| Compound | System | Method | Remark | Stable charge with the Fermi level at the VBM of β-Ga2O3 [e] | Stable charge with the Fermi level at the CBM of β-Ga2O3 [e] |
|---|---|---|---|---|---|
| vacant oxygen site near the boundary between amorphous Al2O3 and the (-201) face of β-phase Ga2O3 | 3.1 Å into the β-Ga2O3 from interface 2, at a site bonded to 3 Ga | TASK | one site in one model; shallow levels aren't counted | 2 | 0.00 |